| Compound | Case | Theory | Remark | lg(r_net / s⁻¹) per site, competing pathways excluded, T = 150 °C | lg(r_net / s⁻¹) per site, competing pathways excluded, T = 250 °C | lg(r_net / s⁻¹) per site, competing pathways excluded, T = 350 °C |
|---|---|---|---|---|---|---|
| Mo (110), bare | reaction Mo(cht)(CO)3 → Mo(cht)(CO)2* + CO* (Mo(cht)(CO)3 = tricarbonyl(cycloheptatriene)molybdenum) at a full inhibitor layer of pyridine (bound by pyridine → C5H4N* + ½ H2; 4.6 per nm²), less one molecule per cell,, lateral cell area 1.54 nm², under 10 Pa of gas | transition-state theory on optB88-vdW//r2SCAN+rVV10 | not checked against measurements; a spectator ligand has slipped on or left its metal; from a constrained structure, not a true saddle; the inhibitors move aside, over an unknown barrier; the top may be a constrained point on the way into the layer; with estimated vibrations | -11.9 | -10.3 | -9.2 |